We ran r2SCAN+rVV10 on a free-standing (111) slab of monoclinic (P21/c) Hf0.5Zr0.5O2 with 5 cation layers (alternating Hf and Zr planes, -1.5% biaxial strain, clean surfaces) (remark: not checked against measurements) and found that its tension-positive in-plane stress of the strain-matched bulk in the direction of the 7.18 Å cell edge is -6.36 GPa, its bulk in-plane stress normal to the 7.18 Å cell axis at the film's strain (negative if compressive) is -4.02 GPa, its absolute in-plane shear stress of the equally strained bulk along the 7.18 Å lattice vector is 1.05 GPa, its surface stress along the 7.18 Å cell edge (tensile positive) is 4.88 N/m, its surface stress component perpendicular to the 7.18 Å axis (positive in tension) is 1.53 N/m and its magnitude of the surface stress fxy (x along the 7.18 Å cell edge) is 1.71 N/m.
We ran ωB97M-V//ωB97X-D3(BJ) on the gas-phase dissociation SbH2(vinyl)⁻ → SbH2 + C2H3⁻ (remark: not checked against measurements; the ion is at best metastable) and found that its 0 K dissociation energy is 1.49 eV.
When the second intermediate in the aqueous cleavage of the Si-N bond of SiF3-NHSiH3 (a cluster model of silicon nitride) by water (helped by acetic acid) (3 further explicit waters, etchant at 1 mol/L, associative path; at this point: adduct) is calculated with B3LYP-D4/C-PCM, the Si(central)–N(leaving) bond length is 1.716 Å, the d(Si–O) of the new bond is 1.678 Å and the angle of the new bond relative to the bond to the leaving group is 124 degrees.
When the reaction Hf* + TaCl5(g) → [1 Ta in Hf's place, with 1 Cl adsorbed]* + HfCl4(g) at a top Hf atom (originally bonded to 6 O) on m-HfO2(-111), clean surface (1.31 nm² surface cell) is calculated with r2SCAN+rVV10 (remark: not checked against measurements), the conversion energy ΔE_conv is -1.26 eV.